Computed values

r2SCAN predicts that Mn₂Fe₃Al₃ (space group Cm) (without spin polarization) has a D_calc of 6.39 g/cm^3, a cohesive energy of 3.64 eV/atom and a Fermi-level density of states of 1.106 per eV per atom. In experiments on GeSb2Te4 (R-3m), the density is 6.467 g/cm³ (stable, layered, calculated from lattice parameters). r²SCAN+D4 predicts that hexagonal GeSb2Te4 (space group R-3m) has a D_calc of 6.29 g/cm^3. r2SCAN predicts that TaPd₁₂Sn₃ (space group Im3̄m) has a D_calc of 11.90 g/cm^3, an energy relative to competing phases of 9 meV atom⁻¹, a cohesive energy of 4.66 eV/atom and a Fermi-level density of states of 0.25 per eV per atom. r2SCAN predicts that Nd₂AlGe₂As₄ (space group C2/m) has a D_calc of 6.06 g/cm^3, an energy relative to competing phases of 423 meV atom⁻¹ and a Fermi-level density of states of 0.20 per eV per atom. r2SCAN predicts that CaY2NS2 (space group P-3m1) has a D_calc of 4.28 g/cm^3, an energy relative to competing phases of 46 meV atom⁻¹, a cohesive energy of 5.69 eV/atom and a Fermi-level density of states of 0.22 per eV per atom. r2SCAN predicts that Y₂AgSe (space group Cmcm) has a D_calc of 6.17 g/cm^3, an energy relative to competing phases of -8 meV atom⁻¹, a cohesive energy of 4.60 eV/atom and a Fermi-level density of states of 0.50 per eV per atom. r2SCAN predicts that Ti3Pt (space group Pm-3n) has a D_calc of 8.82 g/cm^3, an energy relative to competing phases of -115 meV atom⁻¹, a cohesive energy of 5.63 eV/atom and a Fermi-level density of states of 0.71 per eV per atom. r2SCAN gives Y2ScCu4Ge4 (space group Immm) a D_calc of 6.84 g/cm^3, an energy relative to competing phases of 17 meV atom⁻¹, a cohesive energy of 4.59 eV/atom and a Fermi-level density of states of 0.19 per eV per atom. In the lab, Y2Si2O7 (P-1) shows a density of 4.18 g/cm³ (α, theoretical (X-ray) density). r2SCAN predicts that α-Y₂Si₂O₇ (space group P1̄) has a D_calc of 4.37 g/cm^3, an energy relative to competing phases of 7 meV atom⁻¹ and a cohesive energy of 6.90 eV/atom. r2SCAN predicts that Sr₃SnCl₈ (space group I4/mmm) has a D_calc of 3.26 g/cm^3, an energy relative to competing phases of 17 meV atom⁻¹ and a cohesive energy of 3.97 eV/atom. r2SCAN gives Ta₄Nb₄C₃ (space group P3m1) (without spin polarization) a D_calc of 11.42 g/cm^3, a cohesive energy of 7.72 eV/atom and a Fermi-level density of states of 0.594 per eV per atom. r2SCAN predicts that Cu₂CdSiSeS₃ (space group Pmn2₁) has a D_calc of 4.63 g/cm^3, an energy relative to competing phases of 17 meV atom⁻¹ and a cohesive energy of 3.70 eV/atom.